Computed values

| crystal | symmetry | system | functional | magnetic moment [μ_B/atom] |
|---|---|---|---|---|
| hexagonal Pt-Ni-Cu compound PtNi2Cu3 | P-6m2, No. 187 | (11-20)-oriented surface, 6.4 Å film | r²SCAN | 0.24 |